First-principles data

DFT (r2SCAN) predicts that In_P in indium phosphide (InP) (total spin moment of 3 μB in the +1 charge state and 2 μB in the 0 charge state) (remark: such energies were too low in their lab check) has a vertical emission energy for radiative capture of an electron by the defect in charge state +1 of 0.34 eV, a vertical photoionization energy for electron emission from charge state 0 of 0.80 eV, an Eem^vert (h⁺ capture, initial q = 0) of 0.23 eV and a vertical absorption energy for exciting a valence band electron to the defect at charge +1 of 0.69 eV. hybrid DFT (HSE06) predicts that the F_i-Zr_Si complex in quartz (silica) [P3_221] (charge 0, spin 1/2, about C1 symmetry, nucleus: O with 2 Si at 1.61 Å, 2.42 Å from the atom with the most spin) has a smallest-magnitude principal value of the ¹⁷O hyperfine tensor of 1.50 MHz, an oxygen-17 hyperfine interaction tensor eigenvalue with the middle absolute value of 1.67 MHz, a ¹⁷O principal hyperfine coupling constant (largest in magnitude) of -23.3 MHz and a core contribution to the ¹⁷O Fermi contact term of 6.58 MHz. r2SCAN with a full core hole predicts that an O atom (neighbours In at 2.08 Å (which has 5 O), In at 2.12 Å (5 O), In at 2.24 Å (6 O), In at 2.27 Å (6 O); 3.43 Å from the defect) at an O vacancy (charge +2; the missing O was bonded to 4 In; nearest metals In at 2.3 Å, In at 2.5 Å, In at 2.6 Å, In at 2.7 Å and Zn at 3.2 Å) in amorphous In-Zn oxide (In:Zn = 5:1) (1 eV broadening, energy scale calibrated to ZnO's measured peak) (remark: not checked against measurements; a learned potential made the glass) has an O K-edge XAS peak cross-section (1st of 3 peaks) of 1.00 Mb, a cross section at the 2nd of 3 maxima in the O K-edge NEXAFS of 0.72 Mb and an O K-edge XANES peak cross-section (peak 3 of 3) of 0.53 Mb. ωB97M-V/C-PCM//B3LYP-D4 predicts that the aqueous cleavage of the Si-O bond of Si(OSiH3)3-OH (a cluster model of SiO2) by water (helped by NH3) (3 further explicit waters, etchant at 1 mol/L, associative path) (remark: this method missed its lab check; in ωB97M-V/SMD it lies below a neighboring minimum, so is no barrier from that side) has a Gibbs free energy of the second transition state (H transfer) relative to the separated reactants at 25 °C of 48.9 kJ mol⁻¹. PBEsol ΔSCF on r2SCAN+rVV10 geometries predicts that a surface Hf atom (bonded to 4 O and 2 F, and to F of the adsorbate; 1.1 Å below the adsorbate-free surface's top heavy atom; one of 2 alike) beside reacted SiF4 (split into F3Si (on Hf and O) and F (on Hf)) on surface-fluorinated monoclinic HfO2(001) bearing 7.6 bridging fluorine atoms per square nanometer (surface coverage 0.95 nm⁻²) (remark: its lab check passed, but had no case like this; one of several forms of this termination; the surface is metastable, as it has a lower form; its calibration, in a metal, may not carry over; other products may be lower; less sure for a transition metal in a compound) has a Hf 4f7/2 core ionization energy (relative to the vacuum level of the surface with no adsorbate, calibrated using one experimental peak) of 22.41 eV. RPBE//rev-vdW-DF2 predicts that CH3CHO on the (111) surface of platinum (remark: the same calculation in rev-vdW-DF2 missed its lab check) has an adsorption energy (negative values indicate binding) of 0.46 eV and a reaction energy to form it from the gases CH4, H2O and H2 of 3.17 eV. binary-encounter-Bethe (BEB) theory on G0W0 levels//ωB97X-D3(BJ) predicts that gaseous Ag(dmae) (name: (2-dimethylaminoethoxo)silver) (remark: not checked against measurements) has an electron-impact TICS at 50 eV of 21.5 Å², an electron-impact TICS at 70 eV of 22.9 Å², an electron-impact TICS at 100 eV of 22.6 Å², an electron-impact TICS at 200 eV of 18.4 Å², an electron-impact TICS at 500 eV of 11.1 Å² and an electron-impact TICS at 1000 eV of 6.80 Å². hybrid DFT (HSE06) gives As_Al near the Al2O3/In0.5Ga0.5As(001) heterointerface on the cation-terminated face (2.1 Å into the amorphous Al2O3 from interface 1, the upper cation-terminated (001) face of In0.5Ga0.5As against Al2O3, at a site bonded to 6 O) (remark: one site in one model; one charge is only metastable; includes a wider rearrangement of the stack; not converged with the cell's size; this method missed its lab check; includes rebonding) a ΔQ between the relaxed geometries of charge states +2 and 0 of 18.2 amu^½ Å. r2SCAN ΔSCF on r2SCAN+rVV10 geometries predicts that a Hf atom (bonded to 4 Cl, and to 2 N of the surface) of intact adsorbed HfCl4 on pristine GaN (10-10) facet (surface coverage 1.01 nm⁻²) (remark: not checked against measurements; less sure for a transition metal in a compound) has an initial-state contribution to the hafnium 4f7/2 chemical shift from hafnium with 4 bonded chlorine neighbours in HfCl4 vapour of -0.11 eV. PBEsol on HSE06 geometries gives the V_N-Zn_Al complex in aluminum nitride (AlN) (charge +1, spin 1/2, about Cs symmetry, nucleus: Al with 4 N at 1.84 to 1.90 Å, 3.14 Å from the atom with the most spin) an aluminum-27 nuclear quadrupole coupling eQV_zz/h of -3.70 MHz and a Voronoi spin population of the atom of 0.004 electrons. DD-PBE0 on HSE06 geometries predicts that the Y_Hf-Al_Si complex in hafnon (hafnium silicate) (charge -1, spin 1/2, about Cs symmetry, nucleus: Y with 8 O at 2.17 to 2.40 Å, part of the defect, 2.28 Å from the atom with the most spin) (remark: the isotropic part lacks core polarization) has an A_iso(⁸⁹Y) of 4.65 MHz and an axial component b of the ⁸⁹Y hyperfine tensor (where A∥ = a + 2b) of 0.24 MHz. ωB97M-V with measured sublimation enthalpies and rev-vdW-DF2's formation energy of the solid gives the reaction MoO2Cl2(g) + 10 SiH2Cl2(g) → MoSi2(s) + 5 SiHCl3(g) + SiCl2(g) + 2 SiO(g) + 5 H2(g) + 5 HCl(g) (remark: this method missed its lab check) a reaction enthalpy at 298 K of 3.27 eV. r2SCAN with a full core hole gives the mean spectrum of 8 random O atoms in amorphous In-Ga-Zn oxide (In:Ga:Zn = 3:1:1) (defect-free, quenched sample 8, 1 eV broadening, energy scale calibrated to ZnO's measured peak) (remark: such values missed their lab check; a learned potential made the glass) an oxygen K-edge photoabsorption onset (defined by σ reaching 0.25 Mb) of 531.66 eV, a centroid energy of the O K-edge absorption spectrum between 528 and 548 eV of 538.39 eV, an O K-edge XANES peak energy (peak 1 of 2) of 534.0 eV and a position of the 2nd of 2 oxygen K-edge absorption peaks of 537.7 eV. rev-vdW-DF2 gives SiH3 adsorbed on Si-terminated IrSi(011) (axes b < a < c) precovered with 4.4 PF3 per nm² (lateral cell area: 1.57 nm²) (remark: an adsorbed state may be short-lived) a shortest Si–Ir bond length between adsorbate and surface of 2.39 Å, a shortest H–Ir bond length between adsorbate and surface of 1.72 Å and a d_max(Si-H) within the adsorbate of 1.77 Å. DFT (r2SCAN) predicts that the 11 non-hydroxyl O atoms (those within 4 Å of the defect) at interstitial H (charge +1; as a hydroxyl; nearest metals In at 2.5 Å, In at 2.7 Å, In at 2.9 Å, In at 3.0 Å and In at 3.1 Å) in amorphous In-Ga oxide (In:Ga = 3:1) (remark: not checked against measurements; a learned potential made the glass; without the cell's charged background, about 0.2 eV higher per unit of positive charge) has a site-averaged initial-state O 1s CLBE shift relative to the same sites without the defect of 0.18 eV. TASK on r2SCAN geometries gives Zr-doped Zn2SnO4 (P4122), 6.25% Zr_Zn, 1.5×10²¹ cm⁻³ (periodically repeated neutral dopants, site with 6 O neighbors and point symmetry 2, r2SCAN lattice constants of the pristine host, no SOC) (remark: the same calculation in HSE06 missed its lab check; another form is close in energy, and other methods may prefer it) a computed energy gap change due to doping, between the band edges of host character of -0.049 eV. HSE06-D3(BJ) on r2SCAN+rVV10 geometries predicts that a bilayer of PtSSe (S-Pt-Se from the bottom) on PtSe2 midway between AbC AcB and AbC BaC stacking (sites lettered from the bottom, anions in capitals, strained to a common lattice) (remark: not checked against measurements) has a dipole potential step (upper vacuum relative to lower vacuum) of 640.6 mV. DFT (r2SCAN) predicts that an O vacancy with added NH near the a-SiO2/a-InGaZnO4 interface (2.2 Å into the a-InGaZnO4 from interface 1) (remark: one site in one model; the glass itself may hold the carrier; the passivant doesn't stay bonded at the defect; a nearby site is lower; a lower state of another sort isn't counted; includes a wider rearrangement of the stack; an unsure charge correction; the same calculation in HSE06 missed its lab check) has a (+6/+5) charge transition level above the VBM of amorphous InGaZnO4 of 0.45 eV. r2SCAN+rVV10 predicts that a rearranged form of amorphous Ta2O5 with OH, after adsorbing 6.3 HCl per nm² (1.27 nm² cell) (remark: a rebuilt layer, which a real surface needn't reach; from a provisional projection; one patch of a glass that a learned potential made; the starting surface has a lower form) has an initial-state average ICOHP of the back bonds to O left unbroken, for surface Ta that gains 1 added Cl neighbours of -6.74 eV and a back-bond strength as mean ICOHP after modification, intact Ta–O bonds of surface Ta bonded to 1 added Cl of -6.33 eV. r2SCAN+rVV10 gives the reaction Sb(CH3)3(g) → Sb(CH3)2* + CH3* (dissociative adsorption; Sb(CH3)2 goes to the Sb atom and CH3 to the Ga atom) at two bonded surface atoms (bare Ga and bare Sb) on clean GaSb(110) (1.58 nm² cell) (remark: this method missed its lab check on barriers; a higher saddle may lie on the way) an energy barrier measured from the adsorbed state of 1.90 eV, an ETS relative to separated reactants of 0.82 eV and a backward reaction barrier of 2.17 eV. r2SCAN + T-matrix and Boltzmann transport gives Co on Si's site in 3C-SiC [F-43m] (neutral, 1 unpaired electron, 1e20 defects/cm³, 300 K, relaxation-time approximation) (remark: this method missed its lab check; leaves out scattering by the defect's spin or reorientation; rough, as its spin state depends on the k-points; rough, as a distortion around the defect is nearly unstable) a cut-off frequency below which phonon modes account for 50% of the lattice heat conduction of 9.3 THz and a phonon mean free path (MFP) at which cumulative κ reaches 50% of the total of 37 nm. r2SCAN+rVV10 gives a free-standing (100) film of 6 cation layers cut from cubic (fluorite, Fm-3m) CeO2 (at -2% biaxial strain, bare) (remark: not checked against measurements) a cation interlayer distance d_1,2, counted from the surface and averaged over the two sides of the slab of 2.779 Å, a cation interlayer distance d_2,3, counted from the surface and averaged over the two sides of the slab of 2.754 Å and a cation interlayer distance d_3,4, counted from the surface and averaged over the two sides of the slab of 2.750 Å. harmonic transition-state theory on optB88-vdW//rev-vdW-DF2 gives the reaction H2* + Cl* → HCl* + H* on Al-terminated Al3Ta(110) precovered with 8.6 Cl per nm² (lateral cell area: 1.4 nm²) (remark: the same calculation in rev-vdW-DF2 missed its lab check on clean surfaces' barriers; the surface itself rearranges; the layer rearranges into a lower form than its reference; the layer has a lower arrangement that the search missed; may include a further rebuilding of the surface) a log10 kb (s⁻¹ per site, unit coverages) at 300 °C of -2.7. RPBE at r2SCAN's lattice gives Si on La's site next to Zr on La's site in hexagonal La2O3 [P-3m1] (charge +2, C1 but nearly Cs symmetry) an interatomic distance d_Si–O from the defect Si, averaged over 4 adjacent O atoms of 1.672 Å. RPBE ΔSCF on r2SCAN+rVV10 geometries gives a C atom (in C2H6N; bonded to 3 H and N; one of 2 alike) of reacted Ta(NMe2)5 (split into C8H24N4Ta (on Ni and Si) and C2H6N (on Ni and Si)) on pristine (010) facet of Pnma NiSi (smallest lattice constant b) (surface coverage 0.44 nm⁻²) (remark: its lab check passed, but had no case like this; the thin slab distorts; the surface is metastable, as it has a lower form; other products may be lower) a C 1s binding energy (referenced to the Fermi level, calibrated to one measured line) of 285.71 eV. r2SCAN on r2SCAN+rVV10 geometries gives a surface Al atom (bonded to 3 O, and to Cl of the adsorbate; 0.4 Å above the adsorbate-free surface's top heavy atom; Al-O 1.72 to 1.76 Å, Al-adsorbate Cl 2.20 Å) beside intact adsorbed SnCl4 on Al2O3(0001) (α phase, clean surface) (surface coverage 0.73 nm⁻²) (remark: partly dissociated, with a bond stretched by over 18%; at best metastable, as a reacted form is lower) a Bader effective charge of aluminum in the ground state of 2.47 e and a final-state Bader charge of Al, including the core-hole charge of 2.89 e. HSE06 on r2SCAN geometries predicts that an O atom (bonded to 2 In and 1 Ga; 2.63 Å from the defect) at an O vacancy with one H 3.4 Å away (charge -1; as H on metal; the missing O was bonded to 2 In, 1 Ga and 1 Zn; the metals nearest to the vacant site are In at 1.5 Å, In at 1.8 Å, In at 2.6 Å, In at 2.8 Å and Ga at 3.4 Å) in In-Ga-Zn oxide (amorphous, 2:3:1 metal atomic ratio) (remark: such values missed their lab check; a learned potential made the glass; metals trap two of the electrons, and in HSE06 such forms are almost never as stable as charge +1) has a ¹⁷O C_Q of 4.28 MHz. rev-vdW-DF2//r2SCAN+rVV10 gives the reaction Mn(NMe2)* + Cl* + HNMe2(g) → Mn(NMe2)2* + HCl(g) at a top Mn atom (originally bonded to 5 Cl) on (10-14) MnCl2 surface (A = 1.58 nm² per surface cell) (remark: not checked against measurements) a ligand-uptake reaction energy of 1.07 eV. hybrid DFT (HSE06) gives Rh_i in β-silicon nitride (charge 0, spin 1/2, about C1 symmetry, nucleus: Rh with 4 N at 2.38 to 2.58 Å and 2 Si at 2.52 to 2.72 Å, part of the defect and with the most spin) (remark: transition-metal guests' couplings missed their lab check; the orbital term is left out, and may be large) a smallest-magnitude principal value of the ¹⁰³Rh hyperfine tensor of 42.3 MHz, a second-largest-magnitude principal value of the ¹⁰³Rh hyperfine tensor of 85.3 MHz, a principal component of the ¹⁰³Rh A tensor largest in absolute value of 128 MHz and a core-polarisation contribution to the isotropic ¹⁰³Rh hyperfine constant of 16.0 MHz. CCSD(T)//ωB97X-D3(BJ) gives the gas-phase ion-pair formation e⁻ + VH(NHMe)3 → V(NHMe)3⁺ + H⁻ + e⁻ (remark: not checked against measurements; some of this molecule's thresholds have a large triples correction) a thermochemical threshold at 0 K of 7.88 eV. DFT (r2SCAN) gives Nb diffusion along the coincidence interface of Ir(111) with Ti-terminated TiN(111) (matched at 16:13 surface cells, rotated by 13.9°, TiN strained by 0.8% and 0.8%) (remark: this method missed its lab check; an idealized interface; metastable, as the host can rebuild around the defect) a [-101] diffusion activation energy, migration plus any defect formation of 3.80 eV, a [1-21] diffusion activation energy, migration plus any defect formation of 3.80 eV, an activation energy in the easiest direction minus the bulk value of -0.55 eV and a segregation-corrected activation energy difference, Qgb + E_seg − Q_bulk (easiest direction) of -0.36 eV. RPBE gives B in an interstitial site at the commensurate B20 CoSi(001)/TiN(111) interface with N termination on the TiN side (1 solute per 1.15 nm², 6:15 surface unit cell match, twist angle 0°, TiN strain 1.5% and -2.4%) (remark: the same calculation in r2SCAN missed its lab check; an idealized interface, with no sites tried inside the TiN; the host has moments that may be an artifact; the interface was relaxed in a higher electronic state) a free-surface minus interface segregation energy per solute atom (Rice-Wang, negative = embrittling), with the solute on the TiN fracture surface of -0.86 eV.